First-principles data

According to rSCAN, W3VS8 (P-6m2) has a net spin moment of 0.08 μ_B/atom.